Computed values

1. isolated Zr adatom at the A-type step (square microfacet) of Pd(111): PBEsol (remark: the adatom is metastable, as it's lower once it enters or rearranges the surface) distance to the nearest Pd atom at the step's foot 2.48 Å, Bader atomic charge at the step foot 1.52 e, unsigned Hirshfeld atomic spin moment at the foot of the step 0.00 μ_B